Simulation summary

Ba2RhCuSb2 (barium rhodium copper antimonide) in P-6m2, #187; r²SCAN+rVV10; ρ × λ (worst axis) 764 ×10⁻¹⁶ Ω m²
La2NiGaSi2 (lanthanum nickel gallium silicide) in Imm2, #44; DFT-r2SCAN; ρ × λ (worst axis) 33.3 ×10⁻¹⁶ Ω m²
intermetallic Sc5IrAu4 in P4/mmm, #123; DFT-r2SCAN; ρ × λ (worst axis) 14.2 ×10⁻¹⁶ Ω m²
intermetallic BaPd2Al in R-3m, #166; DFT-r2SCAN; ρ × λ (worst axis) 36.3 ×10⁻¹⁶ Ω m²
intermetallic Mg8ZnIn5 in I-4, #82; DFT-r2SCAN; ρ × λ (worst axis) 17.0 ×10⁻¹⁶ Ω m²
Sr3IrZn2 in Pnma; DFT-r2SCAN; ρ × λ (worst axis) 52.5 ×10⁻¹⁶ Ω m²
intermetallic BaPd4In2Sn in R-3m, #166; DFT-r2SCAN; ρ × λ (worst axis) 33.1 ×10⁻¹⁶ Ω m²
intermetallic HfIr4Zn2Ga in P4/mmm, #123; DFT-r2SCAN; ρ × λ (worst axis) 19.7 ×10⁻¹⁶ Ω m²
ScRuRhGa in Pmmm; DFT-r2SCAN; ρ × λ (worst axis) 12.7 ×10⁻¹⁶ Ω m²
Ti2FeIr2AgAl2 in P-4m2, #115; DFT-r2SCAN; ρ × λ (worst axis) 17.3 ×10⁻¹⁶ Ω m²
Ni8AlB2 in C2/m; DFT-r2SCAN; ρ × λ (worst axis) 14.2 ×10⁻¹⁶ Ω m²
intermetallic La3MgRh8 in R3m, #160; DFT-r2SCAN; ρ × λ (worst axis) 20.9 ×10⁻¹⁶ Ω m²
Ba3Ta2S7 (barium tantalum sulfide) in Cmmm, #65; r²SCAN+rVV10; ρ × λ (worst axis) 94.9 ×10⁻¹⁶ Ω m²
CaMoRuP2 in I-4m2; DFT-r2SCAN; ρ × λ (worst axis) 57.9 ×10⁻¹⁶ Ω m²
intermetallic Eu3GdAl8 in R3m, #160; DFT-r2SCAN; ρ × λ (worst axis) 48.3 ×10⁻¹⁶ Ω m²
intermetallic Nb2CrRh in P4/mmm, #123; DFT-r2SCAN; ρ × λ (worst axis) 11.9 ×10⁻¹⁶ Ω m²